Calculated properties

HSEsol run on Cs10SbAsS8Cl4 in Imm2 finished: atomic volume = 39.4 Å³/atom